Simulation summary

compound; system; theory; remark; E_HOMO of the slab's top half (vs. vacuum level) [eV]; E_LUMO − E_vac for the upper half of the slab [eV]
rearranged configuration of a-SiO2 with surface OH after HF adsorption at 5.5 molecules/nm²; 1.45 nm² supercell; r2SCAN+rVV10; "a rebuilt layer, which a real surface needn't reach; one patch of a glass that a learned potential made"; -8.52; -2.09
initially bare Si0.5Ge0.5(100), with buckled dimers (p(2×2)), after adsorbing 1.6 HCl per nm²; 1.23 nm² cell; HSE06//r2SCAN+rVV10; "one random arrangement of the alloy; r2SCAN+rVV10 missed its lab check on level shifts"; -5.61; -4.72
a rearranged form of bare β-Si3N4(0001), after replacing 2 N by 3 O at 5.3 places per nm²; 1.50 nm² cell; HSE06//r2SCAN+rVV10; "a rebuilt layer, which a real surface needn't reach; the slab may be too thin"; -7.94; -2.92
initially bare wurtzite ZnO(10-10), after adsorbing 11.9 H per nm²; 1.34 nm² cell; r2SCAN+rVV10; -; -6.92; -5.21
bare buckled-dimer Si(100), p(2×2) cell, following bromine adsorption to 5.1 × 10¹⁴ cm⁻²; 1.18 nm² supercell; HSE06//r2SCAN+rVV10; r2SCAN+rVV10 missed its lab check on level shifts; -6.07; -4.69
restructured bare (001) surface of monoclinic HfO2 following exchange of 5.7 oxygen atoms per nm² for 2 Br apiece; 1.05 nm² supercell; r2SCAN+rVV10; a rebuilt layer, which a real surface needn't reach; -7.46; -4.00
rearranged configuration of a-Al2O3 with surface OH after HCl adsorption at 5.4 molecules/nm²; 1.11 nm² supercell; r2SCAN+rVV10; "a rebuilt layer, which a real surface needn't reach; one patch of a glass that a learned potential made"; -7.69; -3.16
InGaZnO4 (amorphous, initially bare) after O → S substitution at 3.4 nm⁻²; 1.16 nm² supercell; HSE06//r2SCAN+rVV10; one patch of a glass that a learned potential made; -7.11; -5.08